Q: What does SCAN+rVV10 give for chalcopyrite magnesium silicon arsenide (I4̄2d)?
A: The conduction-band effective mass is 0.34 mₑ.

Q: What does DFT (r2SCAN) give for MgCdSe2 (P4/mmm)?
A: The calculated density is 5.582 g/cm^3, the ⟨dNN⟩ is 2.797 angstrom, the unit-cell edge length a is 3.956 angstrom, the c-axis lattice parameter is 5.601 angstrom and the average nearest-neighbor distance around Se (CN = 6) is 2.798 angstrom.